DFT results

Formula, Symmetry, Theory, V/N [Å^3/atom]
LiHfRhGe, F-43m, DFT (PBEsol), 14.5